Computed values

Calculations on aluminum-site silver (Ag_Al) in CuAu-I Ga0.5Al0.5As (an ordered alloy) with HSE06 (remark: less sure for a partly filled d or f shell; a charge may not be stable) yield a transition level above valence band (+1/0) of 0.03 eV and a transition level below conduction band (+1/0) of 1.82 eV.
With r2SCAN, we obtain for silicon-site silver (Ag_Si) in beta-Si3N4 (net spin 3 μB at charge 0 and 2 μB at charge -1) (remark: this method missed its lab check) a transition level above valence band (0/-1) of 0.60 eV and a transition level below conduction band (0/-1) of 4.39 eV.
Calculations on interstitial Ru in rutile GeO2 (space group P42/mnm) with HSE06 (remark: a lower state may be missing; less sure for a partly filled d or f shell; the host's gap may be too narrow; this method missed its lab check) yield a transition level above valence band (+4/+3) of 0.54 eV, a transition level below conduction band (+4/+3) of 3.26 eV, a transition level above valence band (+3/+2) of 1.50 eV and a transition level below conduction band (+3/+2) of 2.30 eV.
With HSE06, we obtain for aluminum-site chromium (Cr_Al) in alpha-Al2O3 (net spin 3 μB at charge 0 and 4 μB at charge -1) a transition level above valence band (0/-1) of 5.94 eV and a transition level below conduction band (0/-1) of 2.18 eV.